{"formula": "InGaZnO₄ in the amorphous phase", "case": "O atom (neighbours Ga at 1.84 Å (which has 4 O), Zn at 1.93 Å (4 O), Zn at 2.05 Å (4 O), Zn at 2.27 Å (6 O)), no defects, quench #7, broadening = 1 eV, energy calibrated to expt. ZnO peak", "xc": "r²SCAN with half a core hole", "remark": "not checked against measurements; a learned potential made the glass", "peak cross-section of the O K-edge absorption (1st of 2 peaks) [Mb]": 1.42, "peak cross-section of the O K-edge absorption (2nd of 2 peaks) [Mb]": 0.70}